(11-20)-oriented rhombohedral Sc4PdZnGa2 surface (R-3m, no. 166), 7.0 Å film by DFT-PBEsol => density of states within about 0.2 eV of the Fermi level 0.861 states/eV per atom
Ti4MoNi (P4/mmm), (110) surface, 6.6 Å film by DFT-r2SCAN => density of states within about 0.2 eV of the Fermi level 1.267 states/eV per atom
Sc3HfCu2 (P4/mmm) by DFT-r2SCAN => density of states within about 0.2 eV of the Fermi level 0.852 states/eV per atom
(11-20)-oriented trigonal AuSnAs surface (P3m1, no. 156), 9.8 Å film by DFT-PBEsol => density of states within about 0.2 eV of the Fermi level 0.561 states/eV per atom
tetragonal Rh2Pd (I4/mmm, no. 139) by DFT-PBEsol => density of states within about 0.2 eV of the Fermi level 1.732 states/eV per atom, mean Fermi velocity 3.453 10⁵ m/s, shear modulus (Hill average) 119.0 GPa, Young's modulus (Hill average) 309.5 GPa, elastic constant C11 427.6 GPa, elastic constant C12 152.1 GPa
(001)-oriented tetragonal Y3Te2Se surface (I4/mmm, no. 139), 9.1 Å film by DFT-HSE06 => density of states within about 0.2 eV of the Fermi level 0.305 states/eV per atom
(110)-oriented tetragonal HfPd2Au surface (P4/mmm, no. 123), 12.1 Å film by DFT-PBEsol => density of states within about 0.2 eV of the Fermi level 0.405 states/eV per atom
(110)-oriented tetragonal Mg2AuSn surface (P4/mmm, no. 123), 13.8 Å film by r2SCAN+rVV10 => density of states within about 0.2 eV of the Fermi level 0.326 states/eV per atom
(0001)-oriented trigonal Rh2In3 surface (P-3m1, no. 164), 5.5 Å film by HSEsol => density of states within about 0.2 eV of the Fermi level 0.403 states/eV per atom
(100)-oriented monoclinic LaCu3P2 surface (C2/m, no. 12), 6.6 Å film by DFT-HSE06 => density of states within about 0.2 eV of the Fermi level 0.252 states/eV per atom
(10-10)-oriented hexagonal CoIn8 surface (P-62m, no. 189), 20.2 Å film by DFT-r2SCAN => density of states within about 0.2 eV of the Fermi level 0.494 states/eV per atom
(100)-oriented orthorhombic La6ZnGa5 surface (Immm, no. 71), 7.9 Å film by DFT-PBEsol => density of states within about 0.2 eV of the Fermi level 1.266 states/eV per atom
(101)-oriented tetragonal ordered Ta2Ge0.5Si0.5 surface (P4/mcc, no. 124), 5.9 Å film by DFT-r2SCAN => density of states within about 0.2 eV of the Fermi level 0.827 states/eV per atom
CuO2Br (R-3m), (11-20) surface, 7.9 Å film by DFT-PBEsol => density of states within about 0.2 eV of the Fermi level 0.748 states/eV per atom, spin polarisation near the Fermi level -4.99 %, largest spin moment on one atom 0.299 μB
rhombohedral RuIrNi2Al4 (R-3m, no. 166) by DFT-r2SCAN => density of states within about 0.2 eV of the Fermi level 0.519 states/eV per atom
WV2O6 (P42/mnm), (001) surface, 12.9 Å film by DFT-r2SCAN => density of states within about 0.2 eV of the Fermi level 0.313 states/eV per atom, spin polarisation near the Fermi level 71.87 %, largest spin moment on one atom 1.637 μB
(100)-oriented orthorhombic ScRhSi3 surface (Cmmm, no. 65), 7.8 Å film by r2SCAN+rVV10 => density of states within about 0.2 eV of the Fermi level 0.457 states/eV per atom
orthorhombic NbPtAu (Cmcm, no. 63) by DFT-r2SCAN => density of states within about 0.2 eV of the Fermi level 0.574 states/eV per atom
(100)-oriented monoclinic RhAgTe4 surface (P2/m, no. 10), 15.4 Å film by DFT-r2SCAN => density of states within about 0.2 eV of the Fermi level 0.328 states/eV per atom
tetragonal dihafnium silicide (Hf2Si) (I4/mcm, no. 140), (100) surface, 13.0 Å film by HISS => density of states within about 0.2 eV of the Fermi level 0.390 states/eV per atom
(001)-oriented cubic MgTi4O8 surface (F-43m, no. 216), 12.6 Å film by BEEF-vdW => density of states within about 0.2 eV of the Fermi level 0.419 states/eV per atom
(100)-oriented monoclinic FePd6Zn5 surface (C2/m, no. 12), 19.6 Å film by DFT-PBEsol => density of states within about 0.2 eV of the Fermi level 0.449 states/eV per atom, spin polarisation near the Fermi level -37.55 %, largest spin moment on one atom 3.130 μB
(101)-oriented tetragonal SrSc4Zn5 surface (P4/mmm, no. 123), 10.0 Å film by r2SCAN+SOC => density of states within about 0.2 eV of the Fermi level 0.934 states/eV per atom
tetragonal Fe3Co2Pd (P4/mmm, no. 123) by DFT-HSE06 => density of states within about 0.2 eV of the Fermi level 0.197 states/eV per atom, spin polarisation near the Fermi level -0.87 %, largest spin moment on one atom 3.463 μB
Y2RuCo, (110) surface slab, about 7 Å thick, with Pt for the outermost Co by DFT (LDA) => density of states within about 0.2 eV of the Fermi level 0.831 states/eV per atom, largest spin moment on one atom 0.004 μB
rhombohedral BaNiSn2 (R-3m, no. 166) by rMS-RPBEl => density of states within about 0.2 eV of the Fermi level 0.426 states/eV per atom, mean Fermi velocity 5.877 10⁵ m/s
(100)-oriented tetragonal Hf2MoSi2 surface (P4/mbm, no. 127), 6.6 Å film by DFT-r2SCAN => density of states within about 0.2 eV of the Fermi level 0.845 states/eV per atom
(100)-oriented orthorhombic Hf2Ga2Al surface (Fdd2, no. 43), 11.6 Å film by mBEEF => density of states within about 0.2 eV of the Fermi level 0.578 states/eV per atom
tetragonal HoAu2 (I4/mmm, no. 139) by PBEsol+U (remark: doubtful) => density of states within about 0.2 eV of the Fermi level 0.382 states/eV per atom, mean Fermi velocity 6.394 10⁵ m/s, spin polarisation near the Fermi level -7.21 %
PtAgCu2 (I4/mmm), (100) surface, 4.0 Å film by HSE03 => density of states within about 0.2 eV of the Fermi level 0.295 states/eV per atom
(11-20)-oriented hexagonal ordered Ba0.75Sr0.25 surface (P-6m2, no. 187), 4.3 Å film by HSEsol => density of states within about 0.2 eV of the Fermi level 1.702 states/eV per atom
(100)-oriented tetragonal TiNi2Si2 surface (P4/nmm, no. 129), 7.1 Å film by WC => density of states within about 0.2 eV of the Fermi level 0.700 states/eV per atom